DFT results

1. La8PdSn2, (001) film, about 13 Å thick (on the ordered crystal's own axes): vdW-DF-cx density of states N(E) averaged over approximately EF ± 0.2 eV 1.091 states/eV per atom
2. LaY4Al2 (R-3m), (10-11) facet, 13.5 Å film: HSE density of states N(E) averaged over approximately EF ± 0.2 eV 0.964 states/eV per atom
3. La4SnSe3 (I4/mmm), (100) facet, 9.2 Å film: GGA-PBEsol (remark: doubtful) density of states N(E) averaged over approximately EF ± 0.2 eV 0.401 states/eV per atom
4. Sc4AsSe3 (I4/mmm), (100) facet, 5.4 Å film: GGA-PBEsol (remark: doubtful) density of states N(E) averaged over approximately EF ± 0.2 eV 0.561 states/eV per atom
5. CePtIn (P-62m), (10-10) facet, 13.0 Å film: HSE density of states N(E) averaged over approximately EF ± 0.2 eV 0.818 states/eV per atom
6. Au6Ag5Ge (C2/m), (010) facet, 13.0 Å film: HSE density of states N(E) averaged over approximately EF ± 0.2 eV 0.234 states/eV per atom
7. LaY4Ag (P4/mmm), (101) facet, 10.4 Å film: r2SCAN+SOC density of states N(E) averaged over approximately EF ± 0.2 eV 1.437 states/eV per atom
8. In2PSb (Amm2), (110) facet, 3.6 Å film: GGA-PBEsol density of states N(E) averaged over approximately EF ± 0.2 eV 0.345 states/eV per atom
9. Zr3Fe2Rh, (110)-oriented slab, about 9 Å thick ({110} on the underlying cubic axes), with Co for the outermost Fe: GGA-PBEsol density of states N(E) averaged over approximately EF ± 0.2 eV 0.586 states/eV per atom, spin polarization near the Fermi level 11.18 %, max. atomic spin moment ms 0.359 μ_B
10. IrNiCu2 (P4mm), (110) surface, 7.4 Å film: DFT-LDA density of states N(E) averaged over approximately EF ± 0.2 eV 1.064 states/eV per atom
11. Y3Pd2 (P4/mbm), (100) surface, 3.8 Å film: r2SCAN+D3(BJ) density of states N(E) averaged over approximately EF ± 0.2 eV 1.049 states/eV per atom
12. LaRu2GeP (I4mm), (100) facet, 6.2 Å film: r2SCAN+SOC density of states N(E) averaged over approximately EF ± 0.2 eV 0.735 states/eV per atom